Calculations on Oᵢ in A-La₂O₃ (spin-polarized, total moment 0 μB at charge state +2 and 1 μB at charge state +1, not the lowest-energy structure but a metastable one at charge state +1) with DD-r2SCAN (remark: one charge is never the lowest (negative U); one vibration describes it poorly; the host also self-traps holes; such barriers missed their lab check, and real ones can be far lower) yield a ΔEb for hole capture, q = +1 (classical, from potential energy curves along the configuration coordinate) of 0.37 eV.

With RPBE//r2SCAN+rVV10, we obtain for the reaction O-H* + TiBr4 → O-TiBr3* + HBr (first ligand exchange) on anatase TiO₂(001) ALD starting surface with 4.7 terminal hydroxyls (OH) per nm² (A = 1.28 nm² per surface cell) (remark: not checked against measurements) an E(separated products) − E(separated reactants) of 0.71 eV, a best-site reaction energy including product desorption, from separated reactants to separated products (best of the sites found) of 0.42 eV, a reaction energy to the adsorbed product state, referenced to the separated reactants, before desorption of 1.14 eV and a desorption energy of the gaseous product of -0.43 eV.

Calculations on an added Sb atom (bonded to 2 O at 1.94 to 1.95 Å and 1 Si at 2.62 Å; 1.7 Å into the amorphous SiO2 from the interface) at a Si dangling bond (backed by two O and one Si) with Sb in place of the Si (charge 0; 1.7 Å into the amorphous SiO2 from the interface) in a stack of SiO₂ layer on the (110) surface of silicon with HSE06 (remark: one small model of the interface) yield a ground-state intrinsic atomic orbital charge q_IAO of Sb of 1.18 e.

Calculations on an O atom (bonded to 1 In and 3 Zn; 3.18 Å from the defect) at an O vacancy holding one H (charge +1; as H on metal; the missing O was bonded to 2 In and 1 Zn; nearest metals Zn at 1.9 Å, In at 2.2 Å, In at 2.6 Å, Zn at 2.7 Å and In at 3.3 Å) in amorphous InZnO_x (In/Zn = 5/1) with r2SCAN (remark: not checked against measurements; a learned potential made the glass; includes a lasting rearrangement of the glass; without the cell's charged background, about 0.2 eV higher per unit of positive charge; with the core hole its sign may differ) yield an initial-state chemical shift of the O 1s binding energy from its mean in the defect-free film of 0.36 eV and a defect-induced initial-state shift in the O 1s binding energy of the same atom of 0.12 eV.

Calculations on a free-standing (-101) film of 8 cation layers cut from monoclinic (P21/c) HfO2 (with 3 H2O taken up on each face per 35 Å² cell) with r2SCAN+rVV10 (remark: not checked against measurements) yield an average bond length in cation layer 1 from the surface (averaged over both surfaces) of 2.123 Å, an average bond length in cation layer 2 from the surface (averaged over both surfaces) of 2.118 Å, an average bond length in cation layer 3 from the surface (averaged over both surfaces) of 2.122 Å and an average bond length in cation layer 4 from the surface (averaged over both surfaces) of 2.123 Å.

Calculations on the transition state of the gas-phase addition Mo((CH3)3CN)2(N(CH3)2)2 + HCl → Mo((CH3)3CNH)((CH3)3CN)(N(CH3)2)2Cl (on the S = 0 spin surface) with ωB97X-D3(BJ) yield a magnitude of the imaginary wavenumber of 865 cm⁻¹ and a Hirshfeld charge of the first reactant fragment of 0.24 e.

With HSE06, we obtain for vacant Ga site near the interface of pseudomorphic In₀.₅Ga₀.₅As on InP(001) (depth 2.3 Å in In₀.₅Ga₀.₅As from interface 1, 4 As nearest neighbours) (remark: one site in one model) a net spin moment, q = -3 of 0.00 Bohr magnetons and a minimum As–As distance across the vacancy (q = -3) of 3.37 Å.

Calculations on gaseous VCl3(OtBu) (name: (tert-butoxo)trichlorovanadium) with binary-encounter-Bethe (BEB) theory on Hartree-Fock orbitals with an ωB97M-V threshold (remark: not checked against measurements; its ionization threshold is unsure) yield an electron-impact ionisation rate coefficient for Maxwellian electrons at kT = 2 eV of 2.9e-16 m³/s, an electron-impact ionisation rate coefficient for Maxwellian electrons at kT = 3 eV of 2.9e-15 m³/s, an electron-impact ionisation rate coefficient for Maxwellian electrons at kT = 5 eV of 2.3e-14 m³/s and an electron-impact ionisation rate coefficient for Maxwellian electrons at kT = 10 eV of 1.4e-13 m³/s.

With r2SCAN+rVV10//rev-vdW-DF2, we obtain for the reaction CO* → C* + O* on Si-terminated HfSi(210) (axes b < c < a) (remark: not checked against measurements; the surface itself rearranges) a ΔrE for separately adsorbed species of -1.01 eV.

With HSE06 on r2SCAN+rVV10 geometries, we obtain for monoclinic (P21/c) Hf0.5Zr0.5O2 (clamped to the polar phase's (101) plane at +3% biaxial strain, in its own lowest orientation, one quasi-random Hf16Zr16O64 cell) (remark: not checked against measurements) a relative energy (polar Pca2_1 film = 0) of -50.6 meV per formula unit.

Calculations on a recoiling S atom in WS2 (2H polytype, bonded to 3 W, 150-atom cell at 0 K, at r2SCAN+rVV10's lattice, kicked along [0.7 0.3 -1 0.48], 31° from pointing at a bonded neighbour, on a line that passes 0.8 Å from the S atom 4.4 Å ahead) with r2SCAN molecular dynamics (remark: not checked against measurements) yield an Ed (any lasting lattice damage) of 53.8 eV and a minimum recoil energy to create a vacancy–interstitial pair of either the recoiling atom or another atom of 53.8 eV.

Calculations on gaseous Mn(SiH3)(CO)4 (name: tetracarbonyl(silyl)manganese) with ωB97X-D3(BJ) yield a manganese–silicon distance of 2.368 Å, a length of the shortest bond between central Mn and ligand C of 1.800 Å, a maximum centre-to-ligand Mn–C distance of 1.852 Å, a θ_min(C–Mn–C) of 91 °, a maximum bond angle θ(C-Mn-C) of 164 ° and a θ_min(C–Mn–Si) of 82 °.

With HSE06 on r2SCAN geometries, we obtain for an O atom (bonded to 1 In and 2 Ga; 2.68 Å from the defect) at an O vacancy (charge 0; the missing O was bonded to 3 Ga; nearest metals Ga at 1.5 Å, Ga at 1.6 Å, Ga at 2.6 Å, Ga at 3.5 Å and Zn at 3.5 Å) in amorphous In-Ga-Zn-O (In:Ga:Zn = 1:4:1) (remark: such values missed their lab check; a learned potential made the glass) an oxygen-17 quadrupolar coupling C_Q of 4.53 MHz.

Calculations on N on O's site next to interstitial Na in alpha-quartz SiO2 (P3221) (in its lowest form at each charge) with DD-r2SCAN (remark: the supercell may bias an open shell's anisotropy; not checked against measurements) yield a lowest principal elastic dipole moment at charge +1 and EF = Ev (positive sign: defect expands the lattice) of 0.7 eV, a middle of the three eigenvalues of the elastic dipole P, charge state q = +1, Fermi level pinned at the VBM, P > 0 for expansion of 2.5 eV and a highest principal component of the elastic dipole tensor, P_max (charge state +1, Fermi level at the valence band maximum, positive for expansion of the host) of 8.5 eV.

With PBE0-D3(BJ)/SMD//B3LYP-D4, we obtain for the aqueous cleavage of the Ta-O bond of TaO(OH)2-OTaO(OH)2 (a cluster model of Ta2O5) by H3PO4 (2 further explicit waters, etchant at 1 mol/L, a path on which the metal first binds the new group) (remark: this method missed its lab check; the change with temperature is unreliable; a lower path may exist; the metal has fewer neighbors than in many solids, so may react far more easily than its film; the metal may hold too few waters; ωB97M-V's barriers on metals are below measured ones; forms with a further bridge, which can be much lower, were left out) a log10 k (Eyring, per bond, k in s⁻¹, 80 °C, 1 M etchant) of 3.3 and a log10 k (Eyring, per bond, k in s⁻¹, 160 °C, 1 M etchant) of 5.1.

With optB86b-vdW on r2SCAN geometries, we obtain for Zn(C) in hafnium carbide (HfC) (Fm3̄m) (remark: not checked against measurements) a Zn impurity formation energy, referenced to bulk Zn and diamond of 3.69 eV.